DFT results

When N5V2Zn3 in Cmc2_1 is calculated with r2SCAN, the formation energy is -0.62 eV atom⁻¹.
We ran HSE06 on Bi2O7OsY in Amm2 and found that its calculated minimum direct band gap is 1.76 eV.
When GePt4 in P4/mmm is calculated with r2SCAN (remark: the magnetic order is undecided), the net spin moment is 0.06 μB per atom.
When Cu5In3 in Pmm2 is calculated with r2SCAN, the formation energy is 0.03 eV atom⁻¹.
When Cu2HgSe2 in P2_1/c is calculated with r²SCAN+rVV10, the formation energy is -0.16 eV atom⁻¹.
We ran r2SCAN on the (001) surface of Ti4VN4 in I4/m and found that its workfunction is 2.99 eV.
When AgInS2 in R-3m is calculated with r²SCAN, quasi-harmonic to first order, the r²SCAN orientation-averaged coefficient of linear thermal expansion at 300 K is 20.9 ppm/K, the thermodynamic Gruneisen parameter γth at T = 300 K from the r2SCAN meta-GGA is 2.37 and the r2SCAN thermal pressure coefficient at 300 K is 4.64 MPa/K.
When Al2B4Mn4O12Pt (0 0 1) in I-42m is calculated with r²SCAN+U (remark: may be polar), the specific surface energy is 1.12 J m⁻².
We ran r²SCAN+U+rVV10 on Fe3(OH)9·H2O in R3 and found that its B0 is 62 GPa.
We ran r²SCAN+rVV10 on Cs2GaO4Tl in I-4 and found that its net spin moment is 0.00 μB per atom.
When IrO5Sc2 in P2/m is calculated with r2SCAN, the volume is 11.4 A^3/atom.
When AgBSe3Zn in C222_1 is calculated with r²SCAN+rVV10, the volume is 20.0 A^3/atom.
We ran r2SCAN on AlB2Fe2Mn2Rh2 in Cmmm and found that its calculated bandgap is 0.00 eV.
When WNF in P-62m is calculated with r2SCAN, the formation energy is -1.17 eV atom⁻¹.
When columbite-type O2Sn (ISPIN = 1) is calculated with r²SCAN+rVV10, the volumetric mass density is 7.08 g/cc and the cohesive energy Ec is 4.99 eV atom⁻¹. In the lab, O2Sn (P42/mnm) shows a cohesive energy of 1381.1 kJ/mol (enthalpy of atomisation at 298.15 K). In the lab, O2Sn (cassiterite, P42/mnm) shows a density of 7.02 g/cm³.
When Li2SiF6 in P321 is calculated with HSE06, the calculated bandgap is 11.03 eV.